| compound | system | theory | remark | result |
|---|---|---|---|---|
| Hf0.5Zr0.5O2:Sc (12.5 cat%) in the monoclinic P21/c phase with compensating V_O on 3.12% of sites | stress-free, one quasi-random Hf14Zr14Sc4O62 cell | r2SCAN+rVV10 | - | mean Z* of Sc 3.88 e; mean Z* of Hf 5.12 e; mean Z* of Zr 5.18 e; mean Z* of O -2.58 e |
| tetragonal HfO2:Sc,W (P42/nmc, 6.25% Sc and 3.12% W relative to all cations) | stress-free, one quasi-random Hf29Sc2WO64 cell | r2SCAN+rVV10 | - | mean Z* of Sc 4.03 e; mean Z* of Hf 5.29 e; mean Z* of W 6.22 e; mean Z* of O -2.62 e |
| charge-compensated Sc-doped tetragonal Hf0.5Zr0.5O2 (P42/nmc) with Sc on 12.5% of cation sites and vacancies on 3.12% of O sites | clamped to the polar phase's (001) plane at 0% biaxial strain, in its own lowest orientation, one quasi-random Hf14Zr14Sc4O62 cell | r2SCAN+rVV10 | - | mean Z* of Sc 3.91 e; mean Z* of Hf 5.24 e; mean Z* of Zr 5.34 e; mean Z* of O -2.64 e |
| monoclinic HfO2 of space group P21/c doped with Sc at a 3.12% cation-site fraction and F at a 1.56% anion-site fraction | stress-free, one quasi-random Hf31ScO63F cell | r2SCAN+rVV10 | - | mean Z* of Sc 3.94 e; mean Z* of Hf 5.12 e; mean Z* of O -2.56 e; mean Z* of F -1.51 e |
| HfO2:Sc (6.25 cat%) in the monoclinic P21/c phase with compensating V_O on 1.56% of sites | clamped to the polar phase's (001) plane at +1% biaxial strain, in its own lowest orientation, one quasi-random Hf30Sc2O63 cell | r2SCAN+rVV10 | - | mean Z* of Sc 3.85 e; mean Z* of Hf 5.10 e; mean Z* of O -2.55 e |
| tetragonal (P42/nmc) HfO2 with Sc on 12.5% of the cation sites and compensating vacancies on 3.12% of the O sites | clamped to the polar phase's (111) plane at +2% biaxial strain, in its own lowest orientation, one quasi-random Hf28Sc4O62 cell | r2SCAN+rVV10 | the tetragonal cell is distorted, and is tetragonal only on average | mean Z* of Sc 3.87 e; mean Z* of Hf 5.16 e; mean Z* of O -2.58 e |
| Hf0.5Zr0.5O2:Sc (Pca2₁, 6.25% cation-site substitution, 1.56% of O sites vacant for charge balance) | (111) film at -2% biaxial strain, one quasi-random Hf15Zr15Sc2O63 cell | r2SCAN+rVV10 | - | mean Z* of Sc 3.93 e; mean Z* of Hf 5.21 e; mean Z* of Zr 5.31 e; mean Z* of O -2.63 e |
| wurtzite GaN doped with Sc (50% of all cation sites), with the dopants filling adjacent c-planes in sequence | stress-free, Ga24Sc24N48 cell | r2SCAN+rVV10 | - | mean Z*⊥(Sc), perpendicular to c 3.16 e; average cc component of the Born effective charge tensor of Sc 3.16 e; mean Z*⊥(Ga), perpendicular to c 2.75 e; average cc component of the Born effective charge tensor of Ga 2.85 e; mean Z*⊥(N), perpendicular to c -2.95 e; average cc component of the Born effective charge tensor of N -3.00 e |
| tetragonal P42/nmc ZrO2 with Sc substituting 3.12% of the cation sites and F substituting 1.56% of the anion sites | stress-free, one quasi-random Zr31ScO63F cell | r2SCAN+rVV10 | - | mean Z* of Sc 4.03 e; mean Z* of Zr 5.43 e; mean Z* of O -2.71 e; mean Z* of F -1.61 e |
| polar orthorhombic (Pca21) ZrO2 with Sc on 9.38% of the cation sites and V on 9.38% of the cation sites | stress-free, one quasi-random Zr26Sc3V3O64 cell | r2SCAN+rVV10 | - | mean Z* of Sc 4.09 e; mean Z* of Zr 5.42 e; mean Z* of V 5.57 e; mean Z* of O -2.65 e |
| monoclinic Hf0.5Zr0.5O2 of space group P21/c doped with Sc at a 6.25% cation-site fraction and F at a 3.12% anion-site fraction | stress-free, one quasi-random Hf15Zr15Sc2O62F2 cell | r2SCAN+rVV10 | - | mean Z* of Sc 3.95 e; mean Z* of Hf 5.15 e; mean Z* of Zr 5.23 e; mean Z* of O -2.59 e; mean Z* of F -1.51 e |